DFT results

compound  case  method  remark  saddle-point energy with respect to the gaseous reactant [eV]
elementary step HCOOH* → HCO* + OH* over Ru(0001) in the presence of 2.9 preadsorbed CH₂CHCH₂ species per nm²  periodic surface cell of 1.02 square nanometres  optB88-vdW//rev-vdW-DF2  the same calculation in rev-vdW-DF2 missed its lab check on clean surfaces' barriers; any barrier to entering the layer is left out  -0.78
reaction (CH3)2NNH2* → N(CH3)2* + NH2* on Mo(110) precovered with 4.5 N(CH3)2 per nm²  periodic surface cell of 1.12 square nanometres  optB88-vdW//rev-vdW-DF2  the same calculation in rev-vdW-DF2 missed its lab check on clean surfaces' barriers; the layer rearranges into a higher form than its reference, and a lower one may exist; any barrier to entering the layer is left out; only an estimate, as no saddle converged  -0.09
decomposition of surface-bound IrF₆ to surface-bound IrF₅ and F on Ir(211) with 3.7 coadsorbed Si atoms per nm²  periodic surface cell of 1.09 square nanometres  optB88-vdW//rev-vdW-DF2  the same calculation in rev-vdW-DF2 missed its lab check on clean surfaces' barriers; further bonds break past the saddle  -4.23
(CH₃)₂NNH₂(ad) → CH₃N(CH₂)NH₂(ad) + H(ad) on Cp/Rh(111) (Cp precoverage 1.9 × 10¹⁴ cm⁻²)  periodic surface cell of 1.57 square nanometres  optB88-vdW//rev-vdW-DF2  the same calculation in rev-vdW-DF2 missed its lab check on clean surfaces' barriers; any barrier to entering the layer is left out  -0.51